Simulation summary

| crystal | space group | method | high-frequency dielectric constant ε∞ |
|---|---|---|---|
| tetragonal NiTa2O6 | #136 | HSEsol | 4.85 |